Calculated properties

compound	symmetry	system	functional	remark	result
fct CoPt	-	under biaxial strain of -2.25% in the (001) plane, other dimensions fixed	LDA	doubtful	energy relative to the unstrained cell 28.78 meV/atom
Nb6Cr2Sn	#44	(001) plane strained biaxially by -3%	LDA	-	density of states within about 0.2 eV of the Fermi level 1.032 states/eV per atom